Computed values

We ran r2SCAN's bands fitted to HSE06's (with spin-orbit coupling) on the silver magnesium gallium telluride AgMg2GaTe4 in I-42m and found that its band-gap energy of the bands employed, from HSE06 with spin-orbit coupling (SOC) is 1.91 eV.
When macedonite (PbTiO3) is calculated with G0W0 from r2SCAN (with r2SCAN's spin-orbit coupling added), the calculated minimum direct band gap (G0W0+SOC) is 4.01 eV and the calculated difference between the direct and fundamental band gaps (G0W0+SOC) is 0.53 eV.
When Hf3ZrN2 in C2/m is calculated with anisotropic Eliashberg theory in r2SCAN, the r2SCAN superconducting critical temperature from the anisotropic Eliashberg equations is 3.0 K.
When the lanthanum cadmium oxide La2CdO4 in Fd-3m is calculated with r2SCAN meta-GGA, the shear modulus is 37 GPa and the Young's modulus E is 100 GPa.